Computed values

DFT (r2SCAN) gives the (10-10) surface of MgReN2 in P63/mmc a surface energy per unit area of 0.6 J m-2.

r2SCAN+rVV10 gives a (110)-oriented surface of tetragonal Th5Ag2Sb in #140 a surface energy per unit area of 1.4 J m-2.

r2SCAN+rVV10 predicts that the (01-15) surface of ThNi3 in R-3m (no spin) has a surface energy per unit area of 1.9 J m-2.

DFT (r2SCAN) predicts that a (10-10)-oriented surface of trigonal Cu2SiSe3 in #144 (remark: may be polar) has a surface energy per unit area of 0.5 J m-2.

DFT (r2SCAN) predicts that the (103) surface of Er6Cu2Al in Immm has a surface energy per unit area of 1.3 J m-2.

r2SCAN+rVV10 predicts that a (11-2)-oriented surface of triclinic (C6H10N2)Br2 in #2 has a surface energy per unit area of 0.3 J m-2.

DFT (r2SCAN) gives a (02-23)-oriented surface of trigonal Na4Ag4GaAl7O16 in #156 a surface energy per unit area of 1.1 J m-2.

DFT (r2SCAN) predicts that a (10-10)-oriented surface of Ta2AlC MAX phase has a surface energy per unit area of 2.2 J m-2.

r2SCAN+rVV10 predicts that the (100) surface of Cs2Sr3Ti4O11(OH)2 in Fmm2 has a surface energy per unit area of 0.1 J m-2.

DFT (r2SCAN) gives a (11-1)-oriented surface of monoclinic Ac2Te3O12 in #15 (remark: perhaps lowered by a distortion) a surface energy per unit area of 0.6 J m-2.

r2SCAN+rVV10 gives a (0001)-oriented surface of rhombohedral Bi11Te10Se4Cl6 in #166 a surface energy per unit area of 0.1 J m-2.

DFT (r2SCAN) predicts that a (112)-oriented surface of monoclinic AlPa2TaN6 in #14 has a surface energy per unit area of 1.6 J m-2.

DFT (r2SCAN) gives the (021) surface of Ni2Pt9CuZn3Al in Pmmm a surface energy per unit area of 1.9 J m-2.

DFT (r2SCAN) predicts that a (102)-oriented surface of kusachiite (Bi2CuO4) has a surface energy per unit area of 0.6 J m-2.

DFT (r2SCAN) gives the (111) surface of KBaScMoO6 in P4/nmm a surface energy per unit area of 1.0 J m-2.

r2SCAN+rVV10 predicts that a (323)-oriented surface of tetragonal Zn4As2Se in #122 has a surface energy per unit area of 0.5 J m-2.

DFT (r2SCAN) gives a (001)-oriented surface of tetragonal SnGe20Si11 in #121 (remark: may be polar) a surface energy per unit area of 1.2 J m-2.

DFT (r2SCAN) gives a (112)-oriented surface of tetragonal RbSn in #142 a surface energy per unit area of 0.2 J m-2.

DFT (r2SCAN) predicts that the (111) surface of Sr3Zr2O6 in Cmc21 has a surface energy per unit area of 1.0 J m-2.

DFT (r2SCAN) gives a (001)-oriented surface of orthorhombic Bi2Mo3O12 in #32 a surface energy per unit area of 0.3 J m-2.

DFT (r2SCAN) predicts that a (212)-oriented surface of tetragonal PbVO3 in #99 (remark: may be polar) has a surface energy per unit area of 0.7 J m-2.

DFT (r2SCAN) gives the (11-20) surface of YSc2 in P6/mmm a surface energy per unit area of 1.2 J m-2.

r2SCAN+rVV10 gives the (100) surface of Ca2TeSe in Fd-3m a surface energy per unit area of 0.5 J m-2.

DFT (r2SCAN) gives a (01-12)-oriented surface of rhombohedral Zn2Ga2O5 in #160 (remark: may be polar) a surface energy per unit area of 1.2 J m-2.